Compound; Space group; System; Theory; Remark; Result
CoSi2 (cobalt disilicide); No. 225; interstitial Zn (Zn(i)); GGA-PBEsol; not checked against measurements; "formation energy relative to that of Zn's most stable site (extreme Co-rich limit, where a native defect costs no energy) 0.66 eV; formation energy relative to that of Zn's most stable site (extreme Si-rich limit, where a native defect costs no energy) 1.25 eV; formation energy relative to that of Zn's most stable site (chemical potentials midway between their two extremes) 0.82 eV"
CoSi (cobalt monosilicide); No. 198; substitutional Zn impurity at the Si site (Zn(Si)); GGA-PBEsol; not checked against measurements; "formation energy relative to that of Zn's most stable site (extreme Co-rich limit, where a native defect costs no energy) 0.00 eV; formation energy relative to that of Zn's most stable site (extreme Si-rich limit, where a native defect costs no energy) 0.88 eV; formation energy relative to that of Zn's most stable site (chemical potentials midway between their two extremes) 0.00 eV"
NiAl (nickel monoaluminide); No. 221; substitutional Zn impurity at the Ni site (Zn(Ni)); r²SCAN; not checked against measurements; "formation energy relative to that of Zn's most stable site (extreme Ni-rich limit, where a native defect costs no energy) 1.80 eV; formation energy relative to that of Zn's most stable site (extreme Al-rich limit, where a native defect costs no energy) 0.00 eV; formation energy relative to that of Zn's most stable site (chemical potentials midway between their two extremes) 0.77 eV"